compound  symmetry  system  method  remark  result  experiment
rhombohedral ScAlO3  R3c, No. 161  -1.6% biaxial strain parallel to (0001)  PBE  -  computed energy gap 5.01 eV  -
rhombohedral MgZnO2  R-3m, No. 166  [0001] axis strained uniaxially by -2%  AM05  -  volume 9.5 Å3/atom  -
trigonal Cd4SSe2Te  P3m1, No. 156  -  Stillinger-Weber (force field)  -  bulk modulus B0 51 GPa  -
hexagonal Zr2VC  P63/mmc, No. 194  -  PBEsol  -  a 3.208 Å; unit cell dimension c 14.30 Å; mass per unit volume 6.394 g/cm3; mean nearest-neighbour (NN) spacing 2.439 Å  -
orthorhombic Cu2InGaO4  Pnnm, No. 58  -  BLYP  -  volume 13.5 Å3/atom  -
rhombohedral SrAl2ZrO6  R32, No. 155  -  MACE-MPA-0 (machine-learned potential)  without LO-TO splitting  highest Γ-point phonon frequency 766 1/cm  -
cubic TaTi3C4  P-43m, No. 215  -  r2SCAN+SOC  -  ΔEf -0.38 eV per atom  -
hexagonal NaZn3Al  P6/mmm, No. 191  -  PET-MAD-S 1.6 (machine-learned potential)  -  volume 17.3 Å3/atom  -
Zr2VRu3Si3  Amm2  +2% biaxial strain in the (001) plane  PBEsol  -  maximum first-shell V–neighbour separation r_max 3.046 Å; lattice strain perpendicular to the (001) planes -1.567 %  -
monoclinic AgGaSSe  Pc, No. 7  50% unlike-species pairs, P1 ordering  PET-OMAD-S (machine-learned potential)  -  bulk modulus B0 60 GPa  -
hexagonal Ni4GeSn  P-6m2, No. 187  under an applied pressure of 7.5 GPa  LDA  -  DOS near EF (about ±0.2 eV) 0.585 states/eV per atom  -
Hf2Zr3S10  -  sheet, +2.4% in-plane biaxial strain  HSE06@PBE  -  computed energy gap 2.50 eV  -
MgTiO3  P4mm  -  HSE06  -  computed smallest direct gap 4.901 eV  MgTiO3 (geikielite, R-3): band gap 3.7 eV
LaYTa2O8  C2  -1.6% biaxial strain in the (100) plane  SevenNet-l3i5 (machine-learned potential)  -  E_strained − E_unstrained 5.128 meV/atom; direction-averaged in-plane stress σip (positive for tension) -3.967 GPa  -
trigonal InAl2Sb3  P3m1, No. 156  [0001] axis strained uniaxially by +1%  GLLB-SC  -  computed energy gap 1.37 eV  -
tetragonal LiSrMn2F11  I4/mcm, No. 140  -  PBE+U  -  volume 13.8 Å3/atom  -
cubic LaFe4Sb12  Im-3, No. 204  -  PBEsol  -  volume 21.8 Å3/atom  -
1T-SnSSe  -  -1.6% biaxial strain parallel to (0001)  PBE+D3(BJ)  -  computed smallest direct gap 1.387 eV  -
hexagonal close-packed Al  -  -  r2SCAN  -  lowest q = 0 optical phonon frequency ν_opt (minus sign if imaginary) 160.1 1/cm  -
tetragonal LaAgTa2O7  I-4m2, No. 119  -  PBEsol  doubtful  computed energy gap 1.08 eV  -
rock salt KH  -  -  PBEsol  -  mass per unit volume 1.514 g/cm3; mean nearest-neighbour (NN) spacing 2.802 Å; a 5.604 Å; ⟨d⟩ from the K site to its 6 NNs 2.802 Å  density 1470 kg/m³, or 1.47 g/cm³ (298 K), a = 5.709 Å (rock-salt)
L12 Ni3Pt  Pm-3m  -  AM05  -  volume 11.5 Å3/atom  -
orthorhombic In2AlGaN3As  Amm2, No. 38  -  PET-OMat-S+D3(BJ) (machine-learned potential)  -  volume 16.0 Å3/atom  -
In4O4SeS  P-6m2  +0.5% biaxial strain in the (0001) plane  PBEsol  -  volume 15.2 Å3/atom  -